MgVI4 (R-3m); r²SCAN+rVV10; ΔH_f: -1.03 eV atom⁻¹
CsTlLuF5 (P-1); DFT-PBE; ΔH_f: -3.14 eV atom⁻¹
Na3Ni2O4I (P2_1/m); DFT-r2SCAN; ΔH_f: -1.30 eV atom⁻¹
EuMg2Bi2 (P-3m1); r²SCAN+rVV10; ΔH_f: -0.72 eV atom⁻¹